DFT results

At the LDA level, SrMgNiGa in R3m shows a theoretical VBM–CBM gap of 0.00 eV.

According to PBEsol, ZnInGaSnN4 in Pm has a theoretical VBM–CBM gap of 0.00 eV.

According to PBEsol, TaNbCo4Al6 in I4/mmm (+1% biaxial strain in the (100) plane, other dimensions held) has a theoretical VBM–CBM gap of 0.00 eV.

At the HSE06 level, Ti3C2Ta in P6_3/mmc shows a theoretical VBM–CBM gap of 0.00 eV.

At the HSE06 level, CdZnSeTe in R3m (+0.8% biaxial strain in the (10-10) plane) shows a theoretical VBM–CBM gap of 1.53 eV.

According to PBEsol, PbTiF6 in Fm-3m (-1.5% uniaxial strain along [001]) has a theoretical VBM–CBM gap of 3.80 eV.

At the HISS level, alpha-boron in R-3m shows a theoretical VBM–CBM gap of 2.27 eV. In experiments on B (phase not stated), the band gap is 1.5 eV (300 K).

According to HSE12s, In8SnPb in C2/m (-2.4% biaxial strain in the (010) plane) has a theoretical VBM–CBM gap of 0.00 eV.